Simulation summary

Calculations on A15 V3Pt in Pm-3n with r²SCAN yield a density of 10.48 g/cm³, a decomposition energy (negative if stable) of -22 meV per atom, a cohesive energy of 5.42 eV atom⁻¹ and an electronic DOS g(E_F) of 1.03 per eV per atom.
With r²SCAN, we obtain for Co₃Fe₁₃ in P4/mmm, #123 a shear elastic modulus of 90 GPa and a Young modulus of 233 GPa.
With RPA, on RPBE's structures, we obtain for ordered Hf₀.₂₅Ti₀.₇₅N(201) surface in Cmmm, #65 (sites: 1) a RPA adsorption energy of H of -0.24 eV.
Calculations on Y₃LaS₆(103̄) surface in P2₁/m, #11 with r²SCAN yield a surface energy of 0.76 J/m².
Calculations on Y₆GeS₄(013) surface in Cmcm, #63 with r2SCAN+rVV10 yield a surface energy of 1.17 J/m².
Calculations on MnLi₂TeO₆ in R3, #146 with r2SCAN+U yield a shear elastic modulus of 118 GPa and a Young modulus of 283 GPa.
Calculations on a neutral vacant O site (Vac_O) in Nb₅Sr₅O₁₇ in Pnnm, #58 with r²SCAN yield a change in total cell magnetization due to one vacancy of 0.00 μB.
With r²SCAN, we obtain for the (0001) surface of Hf5NiSn3 in P63/mcm (no spin) a surface energy of 1.57 J/m².
Calculations on NbTl₂LiS₄ in Fddd, #70 with HSE06 with spin-orbit coupling yield a difference between the direct and fundamental band gaps (HSE06+SOC) of 0.14 eV and a HSE06 energy gap without minus with spin-orbit interaction of 0.09 eV.
With r2SCAN+U, we obtain for V₆Mg₂Cu₈BaO₂₆ in Pm, #6 a density of 4.46 g/cm³ and a decomposition energy (negative if stable) of 19 meV per atom.
With the study of a defect (r2SCAN+rVV10, against HSE06's band edges), we obtain for a Cr dopant on a Si site (Cr_Si) in MgAg₂SiTe₄ in I4̄2m, #121 a formation energy of the defect with the Fermi level at mid-gap, under growth conditions that favour it of 1.45 eV.
Calculations on AlPt₂Y in P6₃/mmc, #194 with r²SCAN yield a net magnetic moment μ of 0.00 μB per atom.
With HSE06, we obtain for CaB₂O₄ in Pbcn, #60 a theoretical band-gap energy of 7.14 eV.
Calculations on Hf2Cu2In in P42/mnm with r²SCAN yield a density of 11.50 g/cm³, a decomposition energy (negative if stable) of -69 meV per atom, a cohesive energy of 4.87 eV atom⁻¹ and an electronic DOS g(E_F) of 0.64 per eV per atom.
With r2SCANh, we obtain for Y27SiN26 in Fm-3m a volume per atom of 15.0 Å³ per atom.
Calculations on WV₈In₇O₂₈ in C2, #5 with r²SCAN yield a theoretical band-gap energy of 0.00 eV.
Calculations on In₄CuSr in Cmcm, #63 with r²SCAN yield a volume per atom of 24.3 Å³ per atom.
With r²SCAN, we obtain for Ru₂SrB₂(110) surface in Fddd, #70 a work function Φ of 3.94 eV.
Calculations on a S interstitial defect (Sᵢ) in Zr₂BN in Cmcm, #63 with r²SCAN (remark: with the framework broken) yield a binding energy of an extra sulfur atom to the host lattice of -1.60 eV.
Calculations on a H interstitial defect (Hᵢ) in Mn₂OsC₆N₆ in P3̄1m, #162 with r²SCAN yield a binding energy of an extra hydrogen atom to the host lattice of -1.80 eV, a volume change on inserting one H atom of -0.9 Å^3 and a Δμ_tot of the cell upon incorporation of a single H atom of 1 μB.
With r²SCAN, we obtain for Ti2C in R-3m (no spin) a formation energy per atom of -0.73 eV atom⁻¹.
Calculations on Al₂NiMn in P4/mmm, #123 with r²SCAN yield a volume per atom of 12.7 Å³ per atom.
Calculations on CaCu5In in R-3m with r²SCAN yield a formation energy per atom of -0.16 eV atom⁻¹.
Calculations on Ga₂Sr₃O₆ in I4/mmm, #139 with r2SCAN+rVV10 yield an incompressibility of 130 GPa.
Calculations on Hf₃SbN in Cmcm, #63 with r²SCAN yield an incompressibility of 163 GPa.
With r²SCAN, we obtain for the (116) surface of NdCu2Ge2 in I4/mmm a surface energy of 1.23 J/m².
With r2SCAN+rVV10, we obtain for BaSm2Se4 in Pnma an incompressibility of 50 GPa.
With r²SCAN, we obtain for famatinite-type In₀.₂₅Ga₀.₇₅P(110) surface in I4̄2m, #121 a surface energy of 0.85 J/m².
With RPBE, we obtain for the (101) surface of FeAl in P4/mmm (remark: on (101), next to Fe) a DFT-RPBE energy of side-by-side H₂ dissociation products of -0.75 eV.
Calculations on AuK₂Sb in Cmcm, #63 with r²SCAN yield a density of 4.85 g/cm³, a decomposition energy (negative if stable) of -42 meV per atom and a cohesive energy of 2.54 eV atom⁻¹.
With r2SCAN+rVV10, we obtain for TlBrF(101̄) surface in Pm, #6 a surface energy of 0.25 J/m².
Calculations on Zr₅Ge₃(0001) surface in P6₃/mcm, #193 with r²SCAN (remark: on the ZrGe side of (0001), next to Ge and Zr) yield a dissociative chemisorption energy of H₂ with fragments on neighbouring sites at the r²SCAN level of -1.54 eV.